Calculated properties

| Compound | Space group | Functional | Remark | Magnetic moment [μB per atom] |
|---|---|---|---|---|
| LiSr2Pd2 | Immm, orthorhombic | r2SCAN meta-GGA | - | 0.00 |
| BaPd3In2 | P6/mmm, hexagonal | r2SCAN meta-GGA | - | 0.00 |
| SnTa2Se4 | R-3m, rhombohedral | r2SCAN+rVV10 | - | 0.00 |
| LuNiSn4 | Cmcm, orthorhombic | r2SCAN meta-GGA | - | 0.00 |
| monoclinic AlNbO4 | - | r2SCAN meta-GGA | - | 0.00 |
| K2Cu2PTe | Pmmn, orthorhombic | r2SCAN+rVV10 | - | 0.00 |
| RbHTe | R3m, rhombohedral | DFT (PBEsol) | - | 0.00 |
| Na4Zn3Ni9O16 | P2/m, monoclinic | r2SCAN meta-GGA | the magnetic order is undecided | 0.19 |
| CsTiI3 | P63/mmc, hexagonal | r2SCAN+rVV10 | - | 0.00 |
| W3Re2B4C3 | P3m1 | r2SCAN meta-GGA | - | 0.00 |
| double perovskite K2NaAlH6 | - | HSE06 hybrid DFT | - | 0.00 |
| RbLiBeF4 | P63, hexagonal | r2SCAN+rVV10 | - | 0.00 |
| Ca2SbI | I41/amd, tetragonal | rev-vdW-DF2 | - | 0.00 |
| NaSrHfSbO6 | F-43m | r2SCAN meta-GGA | - | 0.00 |
| Cs2AgBiCl6 double perovskite | Fm-3m, cubic | r2SCAN meta-GGA | - | 0.00 |
| SrIrH7 | P21/m | r2SCAN+rVV10 | - | 0.00 |